{"compound": "gas-phase reaction Hf(NMe2)3(NEt2) → Hf(NMe2)3 + NEt2", "method": "a collision-limit estimate on ωB97M-V//PBE0-D3(BJ)", "remark": "not checked against measurements", "log10 of the upper limit to the high-pressure-limit rate constant (s⁻¹) at 200 °C": -23.6, "log10 of the upper limit to the high-pressure-limit rate constant (s⁻¹) at 300 °C": -16.0, "log10 of the upper limit to the high-pressure-limit rate constant (s⁻¹) at 400 °C": -10.7}